Computed values

When PtRhW [I4mm] is calculated with r2SCAN meta-GGA, the formation energy per atom is -0.2 eV per atom.

We ran PET-MAD-S 1.6 (machine-learned potential) on Ga2ZnPo3Te [Cm] and found that its formation energy per atom is -0.3 eV per atom.

We ran r²SCAN+SOC on ScZrN2 [R-3m] (remark: doubtful: it includes the strain energy of another functional's geometry) and found that its formation energy per atom is -2.1 eV per atom.

We ran r²SCAN+rVV10 on Hf2Mo2C3 [C2/m] and found that its formation energy per atom is -0.7 eV per atom.

When Ga3CuAu4La2 [P-4m2] is calculated with rSCAN (remark: doubtful: it includes the strain energy of another functional's geometry), the formation energy per atom is -0.7 eV per atom.

When Na4OI2 [I4/mmm] is calculated with DFT (PBEsol), the formation energy per atom is -1.4 eV per atom.

We ran r²SCAN+SOC on In2Pd3Sb [Cmcm] (remark: doubtful: it includes the strain energy of another functional's geometry) and found that its formation energy per atom is -0.5 eV per atom.

When ordered GaP0.5As0.5 [R-3m] is calculated with r²SCAN+rVV10 (remark: doubtful: it includes the strain energy of another functional's geometry), the formation energy per atom is -0.3 eV per atom.

We ran WC on Ta2Nb3Fe [Cm] (remark: doubtful: it includes the strain energy of another functional's geometry) and found that its formation energy per atom is 0.0 eV per atom.

We ran HSE06 hybrid DFT on ZrHfSbAs [P-6m2] (remark: doubtful: it includes the strain energy of another functional's geometry) and found that its formation energy per atom is -1.1 eV per atom.

We ran MS-PBEl on In2Ag8Mg [C2/m] (remark: doubtful: it includes the strain energy of another functional's geometry) and found that its formation energy per atom is -0.1 eV per atom.

We ran BEEF-vdW on Ag6Ni5Co3Ru2 [P1] (remark: doubtful: it includes the strain energy of another functional's geometry) and found that its formation energy per atom is 0.3 eV per atom.

We ran SevenNet-0 (machine-learned potential) on Rh3Lu3Li2NaSb3 [Imm2] and found that its formation energy per atom is -0.7 eV per atom.

We ran DFT (PBEsol) on tetragonal ruthenium sesquisilicide and found that its formation energy per atom is -0.7 eV per atom.

We ran DFT-LDA on Ga3In3STe5 [Cm] (remark: doubtful: it includes the strain energy of another functional's geometry) and found that its formation energy per atom is -0.4 eV per atom.

We ran DFT (PBEsol) on MgVGe [P4/nmm] and found that its formation energy per atom is -0.3 eV per atom.

When NiRh4 [I4/mmm] is calculated with r2SCAN meta-GGA, the formation energy per atom is 0.0 eV per atom.

When HfSe4 [P4/mcc] is calculated with HSE06 hybrid DFT, the formation energy per atom is -0.8 eV per atom.

We ran DFT (PBEsol) on ordered SrAs2.5P0.5 [Cm] and found that its formation energy per atom is -0.6 eV per atom.

We ran HSE06 hybrid DFT on Ga5AlPAs2Sb3 [Cm] and found that its formation energy per atom is -0.3 eV per atom.

We ran MS1 on TaNi2Te3 [P21/m] (remark: doubtful: it includes the strain energy of another functional's geometry) and found that its formation energy per atom is -0.4 eV per atom.

When InIrO4 [P21/c] is calculated with revTPSS (remark: doubtful: it includes the strain energy of another functional's geometry), the formation energy per atom is -1.0 eV per atom.

We ran SCAN on Ag6AsPSe8 [Pm] (remark: doubtful: it includes the strain energy of another functional's geometry) and found that its formation energy per atom is -0.1 eV per atom.

We ran PET-OMAD-S (machine-learned potential) on Rh6VTi5 [Immm] and found that its formation energy per atom is -0.7 eV per atom.

When Hg3CdZnS2Te3 [Pm] is calculated with PET-OMat-S+D3(BJ) (machine-learned potential), the formation energy per atom is -0.3 eV per atom.

We ran r2SCAN meta-GGA on Cu3NiCo2 [P3m1] (remark: doubtful: it includes the strain energy of another functional's geometry) and found that its formation energy per atom is 0.1 eV per atom.

We ran vdW-DF2 on a sheet of Ni2BiS [Pmma] (1 layer) (remark: doubtful: it includes the strain energy of another functional's geometry) and found that its formation energy per atom is 0.0 eV per atom.

When AuAgLa4Si4 [Cm] is calculated with HSE06 hybrid DFT (remark: doubtful: it includes the strain energy of another functional's geometry), the formation energy per atom is -0.8 eV per atom.

When W2O3I4 [C2/m] is calculated with HSE06 hybrid DFT (remark: doubtful: it includes the strain energy of another functional's geometry), the formation energy per atom is -1.1 eV per atom.

When Sn2BaO3 [Pca21] is calculated with DFT (PBEsol), the formation energy per atom is -1.8 eV per atom.

When Al4NPAs2 [Pmm2] is calculated with HSE06 hybrid DFT (remark: doubtful: it includes the strain energy of another functional's geometry), the formation energy per atom is -0.7 eV per atom.

When Cu3SnO4 [I4mm] is calculated with r²SCAN+D3(BJ) (remark: doubtful), the formation energy per atom is -0.7 eV per atom.